Within DD-RSH-CAM, a W-on-Ge substitution (WGe) in α-GeSe (#62) (remark: this charge state isn't settled) is found to have a minimum W–Se interatomic distance in charge state +1 of 2.54 Å, a displacement of W from the lattice site in charge state +1 of 0.85 Å, a minimum W–Se interatomic distance in charge state 0 of 2.55 Å, a displacement of W from the lattice site in charge state 0 of 0.93 Å, a minimum W–Se interatomic distance in charge state -1 of 2.53 Å and a displacement of W from the lattice site in charge state -1 of 0.95 Å.
Interstitial W (W_i) in As2Se3 (#12) was studied in r²SCAN+rVV10, where its minimum W–Se interatomic distance in charge state +5 equals 2.40 Å, its minimum W–Se interatomic distance in charge state +4 equals 2.44 Å, its minimum W–Se interatomic distance in charge state +2 equals 2.28 Å, its minimum W–Se interatomic distance in charge state 0 equals 2.34 Å and its minimum W–Se interatomic distance in charge state -2 equals 2.35 Å.
Within DD-RSH-CAM, interstitial W (W_i) in γ-InSe (#160) is found to have a minimum W–Se interatomic distance in charge state +3 of 2.67 Å, a minimum W–Se interatomic distance in charge state +2 of 2.65 Å, a minimum W–Se interatomic distance in charge state 0 of 2.57 Å and a minimum W–In interatomic distance in charge state -1 of 2.74 Å.